Calculations on the SrZrO3 (110) (Pm-3m)/MgAl2O4 (110) (Fd-3m) interface with r2SCAN+rVV10 with HSE06 band edges yield a VBO (SrZrO3 relative to MgAl2O4) of 0.506 eV and a CBO (SrZrO3 relative to MgAl2O4) of -1.92 eV.
Calculations on F-43m CdTe(100) on R-3m CuAlO2(01-12) with r2SCAN+rVV10 with HSE06 band edges yield a VBO (CdTe relative to CuAlO2) of 1.12 eV and a CBO (CdTe relative to CuAlO2) of -1.09 eV.
Calculations on Aea2 Si2CN4(100) on Fm-3m SrTe(100) with r2SCAN+rVV10 with HSE06 band edges yield a VBO (Si2CN4 relative to SrTe) of -2.73 eV and a CBO (Si2CN4 relative to SrTe) of 0.842 eV.
With r2SCAN+rVV10 with HSE06 band edges, we obtain for Immm CsS(010) on P-1 Ca2V2O7(001) a VBO (CsS relative to Ca2V2O7) of 3.11 eV and a CBO (CsS relative to Ca2V2O7) of 1.31 eV.
With r2SCAN+rVV10 with HSE06 band edges, we obtain for the CdS (110) (F-43m)/SrBi2O4 (100) (C2/m) interface, fit 2 a VBO (CdS relative to SrBi2O4) of -0.0851 eV and a CBO (CdS relative to SrBi2O4) of -1.51 eV.
Calculations on the NbRuSb (100) (F-43m)/SnSe (010) (Cmcm) interface with r2SCAN+rVV10 with HSE06 band edges yield a VBO (NbRuSb relative to SnSe) of -0.144 eV and a CBO (NbRuSb relative to SnSe) of 0.360 eV.
Calculations on the SrCaSi (100) (Pnma)/CdSe (110) (F-43m) interface with r2SCAN+rVV10 with HSE06 band edges yield a VBO (SrCaSi relative to CdSe) of 1.66 eV and a CBO (SrCaSi relative to CdSe) of 1.12 eV.
Calculations on Pbcm CaNb2O4(100) on P4/nmm ThOTe(001) with r2SCAN+rVV10 with HSE06 band edges yield a VBO (CaNb2O4 relative to ThOTe) of 0.435 eV and a CBO (CaNb2O4 relative to ThOTe) of 1.99 eV.
Calculations on the PtS (110) (P42/mmc)/MnO (100) (Fm-3m) interface with r2SCAN+rVV10 with HSE06 band edges yield a VBO (PtS relative to MnO) of 0.829 eV and a CBO (PtS relative to MnO) of -0.614 eV.
With r2SCAN+rVV10 with HSE06 band edges, we obtain for the Ag2SO4 (111) (Fddd)/YNbO4 (010) (C2/c) interface a VBO (Ag2SO4 relative to YNbO4) of 1.69 eV and a CBO (Ag2SO4 relative to YNbO4) of -0.332 eV.
Calculations on the SrZrO3 (101) (Pnma)/XeF2 (101) (I4/mmm) interface with r2SCAN+rVV10 with HSE06 band edges yield a VBO (SrZrO3 relative to XeF2) of 1.46 eV and a CBO (SrZrO3 relative to XeF2) of 2.88 eV.
Calculations on P42/mnm GeO2(110) on F-43m AlAs(110) with r2SCAN+rVV10 with HSE06 band edges yield a VBO (GeO2 relative to AlAs) of -2.06 eV and a CBO (GeO2 relative to AlAs) of -0.287 eV.
Calculations on the NaBr (100) (Fm-3m)/BaS3 (001) (P-421m) interface, fit 2 with r2SCAN+rVV10 with HSE06 band edges yield a VBO (NaBr relative to BaS3) of -0.580 eV and a CBO (NaBr relative to BaS3) of 2.31 eV.
With r2SCAN+rVV10 with HSE06 band edges, we obtain for the SrBi2Ta2O9 (100) (Cmc21)/Si (100) (Fd-3m) interface a VBO (SrBi2Ta2O9 relative to Si) of -2.01 eV and a CBO (SrBi2Ta2O9 relative to Si) of 0.611 eV.
With r2SCAN+rVV10 with HSE06 band edges, we obtain for the HfSe3 (001) (P21/m)/C (100) (Fd-3m) interface, fit 2 a VBO (HfSe3 relative to C) of 0.386 eV and a CBO (HfSe3 relative to C) of -4.09 eV.
With r2SCAN+rVV10 with HSE06 band edges, we obtain for the LaAlO3 (110) (Pm-3m)/PtO2 (110) (Pnnm) interface a VBO (LaAlO3 relative to PtO2) of -0.980 eV and a CBO (LaAlO3 relative to PtO2) of 1.78 eV.
With r2SCAN+rVV10 with HSE06 band edges, we obtain for Fm-3m SrO(100) on P4mm BaTiO3(100) a VBO (SrO relative to BaTiO3) of 0.178 eV and a CBO (SrO relative to BaTiO3) of 1.67 eV.
With r2SCAN+rVV10 with HSE06 band edges, we obtain for R-3m CuAlO2(01-12) on P63mc InN(11-20) a VBO (CuAlO2 relative to InN) of 0.346 eV and a CBO (CuAlO2 relative to InN) of 3.16 eV.
Calculations on the BaZnOS (110) (Cmcm)/Ba4As2O (110) (I4/mmm) interface with r2SCAN+rVV10 with HSE06 band edges yield a VBO (BaZnOS relative to Ba4As2O) of -1.34 eV and a CBO (BaZnOS relative to Ba4As2O) of 0.902 eV.
Calculations on the SrCN2 (01-12) (R-3m)/MoTe2 (0001) (P63/mmc) interface with r2SCAN+rVV10 with HSE06 band edges yield a VBO (SrCN2 relative to MoTe2) of -0.348 eV and a CBO (SrCN2 relative to MoTe2) of 2.85 eV.
Calculations on Cc BiScO3(010) on Fd-3m Ge(110) with r2SCAN+rVV10 with HSE06 band edges yield a VBO (BiScO3 relative to Ge) of -3.07 eV and a CBO (BiScO3 relative to Ge) of -0.156 eV.
With r2SCAN+rVV10 with HSE06 band edges, we obtain for I4/mmm XeF2(110) on P42/mnm MgF2(100) a VBO (XeF2 relative to MgF2) of 2.38 eV and a CBO (XeF2 relative to MgF2) of -3.37 eV.
Calculations on the ThO2 (111) (Fm-3m)/GaAs (111)A (F-43m) interface, fit 3 with r2SCAN+rVV10 with HSE06 band edges yield a VBO (ThO2 relative to GaAs) of -3.55 eV and a CBO (ThO2 relative to GaAs) of 1.17 eV.
Calculations on the InSiTe3 (0001) (P-31m)/MoTe2 (0001) (P63/mmc) interface with r2SCAN+rVV10 with HSE06 band edges yield a VBO (InSiTe3 relative to MoTe2) of -0.295 eV and a CBO (InSiTe3 relative to MoTe2) of -0.630 eV.